TaAu2 (Cmmm) by WC (remark: doubtful: it includes the strain energy of another functional's geometry) => formation energy per atom 0.10 eV/atom
MgTaCo6 (P4/mmm) by SevenNet-0 (machine-learned potential) => lowest ω_opt(Γ) (< 0 if imaginary) 107.1 1/cm